We ran LAK on r2SCAN geometries on a Zn atom (bonded to 4 O; 3.66 Å from the defect) at an O vacancy (charge 0; the missing O was bonded to 3 In and 1 Ga; nearest metals In at 1.5 Å, In at 2.1 Å, Ga at 2.5 Å, In at 2.8 Å and Ga at 3.5 Å) in a-InGaZnO4 (remark: such values missed their lab check; a learned potential made the glass) and found that its quadrupole coupling C_Q of ⁶⁷Zn is 17.9 MHz.